DFT results

[r2SCAN+rVV10 shifted to the HSE06 gap] Rb3SbSe3 (P213): absorption threshold for vertical transitions at α = 10 μm⁻¹ = 3.19 eV, α_dir(589 nm) = 0.00 per μm, ideal solar conversion efficiency of a 0.5 micron thick PV cell without phonon-assisted absorption = 3.0 %
[r2SCAN shifted to the HSE06 gap] cubic Cs2RbCmF6 (Fm-3m): absorption threshold for vertical transitions at α = 10 μm⁻¹ = 7.79 eV, α_dir(589 nm) = 0.00 per μm, ideal solar conversion efficiency of a 0.5 micron thick PV cell without phonon-assisted absorption = 0.0 %
[r2SCAN shifted to the HSE06 gap] tetragonal Rb4NaCu3F12 (I4/mmm): absorption threshold for vertical transitions at α = 10 μm⁻¹ = 1.64 eV, α_dir(589 nm) = 39 per μm, ideal solar conversion efficiency of a 0.5 micron thick PV cell without phonon-assisted absorption = 30.2 %
[r2SCAN+rVV10 shifted to the HSE06 gap] triclinic C20H18Fe3N4O18 (P-1): absorption threshold for vertical transitions at α = 10 μm⁻¹ = 1.89 eV, ideal solar conversion efficiency of a 0.5 micron thick PV cell without phonon-assisted absorption = 25.6 %
[r2SCAN+rVV10 shifted to the HSE06 gap] cubic Cs6RaCl8 (Fm-3m): absorption threshold for vertical transitions at α = 10 μm⁻¹ = 6.90 eV, α_dir(589 nm) = 0.00 per μm, ideal solar conversion efficiency of a 0.5 micron thick PV cell without phonon-assisted absorption = 0.0 %
[r2SCAN shifted to the HSE06 gap] cubic LiMgIrH6 (P-43m): absorption threshold for vertical transitions at α = 10 μm⁻¹ = 6.11 eV, α_dir(589 nm) = 0.00 per μm, ideal solar conversion efficiency of a 0.5 micron thick PV cell without phonon-assisted absorption = 0.0 %
[r2SCAN+U shifted to the HSE06 gap] Li6CoBr6Cl2 (R-3m): absorption threshold for vertical transitions at α = 10 μm⁻¹ = 4.98 eV, α_dir(589 nm) = 0.00 per μm, ideal solar conversion efficiency of a 0.5 micron thick PV cell without phonon-assisted absorption = 0.0 %
[r2SCAN shifted to the HSE06 gap] Rb2NpZrO6 (Fm-3m): absorption threshold for vertical transitions at α = 10 μm⁻¹ = 4.15 eV, α_dir(589 nm) = 0.00 per μm, ideal solar conversion efficiency of a 0.5 micron thick PV cell without phonon-assisted absorption = 0.0 %
[r2SCAN+U shifted to the HSE06 gap] Cs2TlCrF6 (Fm-3m): absorption threshold for vertical transitions at α = 10 μm⁻¹ = 6.59 eV, α_dir(589 nm) = 0.00 per μm, ideal solar conversion efficiency of a 0.5 micron thick PV cell without phonon-assisted absorption = 0.0 %
[r2SCAN shifted to the HSE06 gap] B2 table salt (Pm-3m): absorption threshold for vertical transitions at α = 10 μm⁻¹ = 6.53 eV, α_dir(589 nm) = 0.00 per μm, ideal solar conversion efficiency of a 0.5 micron thick PV cell without phonon-assisted absorption = 0.0 %
[r2SCAN+rVV10 shifted to the HSE06 gap] cubic Fr6BaCl8 (Fm-3m): absorption threshold for vertical transitions at α = 10 μm⁻¹ = 6.77 eV, α_dir(589 nm) = 0.00 per μm, ideal solar conversion efficiency of a 0.5 micron thick PV cell without phonon-assisted absorption = 0.0 %
[r2SCAN+rVV10 shifted to the HSE06 gap] cubic Fr2LiSbBr6 (Fm-3m): absorption threshold for vertical transitions at α = 10 μm⁻¹ = 3.50 eV, α_dir(589 nm) = 0.00 per μm, ideal solar conversion efficiency of a 0.5 micron thick PV cell without phonon-assisted absorption = 1.2 %